Simulation summary

Si-terminated fluorite CoSi2(111) / C54 TiSi2(001) junction, order: bottom to top, matched surface cells: 7:4, maximum strain: 2.3%, rotation of close-packed rows from the preceding crystal's: 10°, axis convention: a < b < c by DFT (r2SCAN) (remark: an idealized interface) => net Bader charge per area of the lower CoSi2 -2.9 e/nm², net Bader charge per area of the upper TiSi2 2.9 e/nm²